With DFT-HSE06, we obtain for the (11-20) facet of CuSnSb (space group P3m1) (10.1 Å thick layer) (remark: doubtful: it includes the strain energy of another functional's geometry) a surface energy per unit area of 0.47 J m-2. Calculations on the (110) surface of La2Ni (space group C2/m) (7.0 Å film) with BLYP (remark: doubtful: it includes the strain energy of another functional's geometry) yield a surface energy per unit area of 0.74 J m-2. Calculations on Rb2KCoH6 (space group Fm-3m) with DFT-HSE06 yield a cell parameter a of 8.398 Å, a density of 3.084 g/cm3, a mean NN distance of 1.966 Å and a shortest nearest-neighbor distance of 1.571 Å. With DFT-HSE06, we obtain for the (11-20) facet of HfTaNb (space group P3m1) (9.4 Å thick layer) a near-Fermi-level density of states (DOS, window half-width ≈ 0.2 eV) of 0.957 states/eV per atom. Calculations on Y6CoBr10 (space group P-1) with DFT-HSE06 yield a formation energy per atom of -1.80 eV atom⁻¹. With DFT-r2SCAN, we obtain for a zirconium-for-scandium substitution (next to 3 La and 9 Sc) in La2Sc3 (space group R-3m) (on 1 of 21 sublattice sites) a cell parameter a of 3.475 Å, a lattice parameter c of 41.33 Å, an average nearest-neighbor distance at the 12-coordinate dopant site of 3.370 Å and a per-atom volume change ΔV/V0 of -0.400 %. With vdW-DF-cx, we obtain for a titanium-for-scandium substitution in Li2ScMnS4 (space group P2/m) (on 1 of 4 sublattice sites) (remark: doubtful: it includes the strain energy of another functional's geometry) a substitution energy E_sub of 1.26 eV. Calculations on CaTlInPbBr6 (space group R3) with mBEEF yield a formation energy per atom of -1.40 eV atom⁻¹. Calculations on Zn2PBr (space group P-4m2) with WC yield a calculated largest Eg near the Fermi energy of 1.565 eV and a calculated gap between the highest occupied and lowest unoccupied levels of 1.565 eV. Calculations on an osmium-for-iron substitution in ScMnFe4 (space group F-43m) (on 1 of 16 sublattice sites) with DFT (LDA) (remark: doubtful: it includes the strain energy of another functional's geometry) yield a substitution energy E_sub of -0.93 eV. With rSCAN, we obtain for Ti5Al (space group Cmmm) a near-Fermi-level density of states (DOS, window half-width ≈ 0.4 eV) of 1.188 states/eV per atom. With GAM, we obtain for a selenium-for-bromine substitution in Cs2MoBr6 (space group Fm-3m) (on 1 of 24 sublattice sites) a near-Fermi-level density of states (DOS, window half-width ≈ 0.4 eV) of 0.382 states/eV per atom, a spin polarization near EF of 94.99 %, a net spin magnetisation per cell of 7 Bohr magnetons and a maximum site-projected spin moment of 1.912 Bohr magnetons. Calculations on the (001) facet of Sr2Pb (space group Pnma) (20.2 Å thick layer) with TASK yield a CBM depth below vacuum of 1.39 eV. With DFT-PBEsol, we obtain for Mg4Zn4S3O2SeTe2 (space group Pmm2) a near-Fermi-level density of states (DOS, window half-width ≈ 0.4 eV) of 0.086 states/eV per atom. Calculations on the (001) surface of Sr2SiF8 (space group C2/m) (8.7 Å film) with DFT-r2SCAN yield an ionization potential of 6.55 eV. Calculations on the (010) surface of Au3In2Sn (space group P21/m) (5.8 Å film) with rev-vdW-DF2 yield a vacuum work function of 4.50 eV. Calculations on a neutral tantalum-site vacancy in TaIr3Al2 (space group P4/mmm) (24-atom cell, μi = μi(pure element)) with DFT-PBEsol yield a formation energy E_f of 3.88 eV. Calculations on a neutral aluminum-site vacancy in PtZn2Al (space group P6_3/mmc) (supercell of 32 atoms) with DFT-r2SCAN yield a mean outward displacement of first-shell atoms from the defect site of 0.023 Å and a displacement d_max of the most displaced host atom of 0.167 Å. With r2SCAN+D3(BJ), we obtain for a neutral Se vacancy (site 1 of 4) in GaAlTeSe (space group P3m1) (48-atom cell) a calculated largest Eg near the Fermi energy of 0.618 eV and a calculated gap between the highest occupied and lowest unoccupied levels of 0.618 eV. With HISS, we obtain for the (100) surface of LaAu2GaSi (space group P4/nmm) (8.7 Å film) a near-Fermi-level density of states (DOS, window half-width ≈ 0.2 eV) of 0.457 states/eV per atom. Calculations on a neutral sodium-site vacancy in NaIrS2 (space group P-3m1) (36-atom cell, μi = μi(pure element)) with optPBE-vdW yield a formation energy E_f of 1.92 eV. Calculations on the neutral hydrogen interstitial in Mn2CuAs2O8 (space group P-1) (supercell of 26 atoms) with vdW-DF2 yield a calculated largest Eg near the Fermi energy of 0.242 eV and a calculated gap between the highest occupied and lowest unoccupied levels of 0.000 eV. Calculations on the (10-11) facet of In6Al7 (space group R-3m) (9.5 Å thick layer) with DFT-HSE06 yield a vacuum work function of 4.01 eV. Calculations on the (100) facet of Nb8Ir (space group I4/mmm) (9.7 Å thick layer) with DFT-PBEsol yield a vacuum work function of 3.86 eV.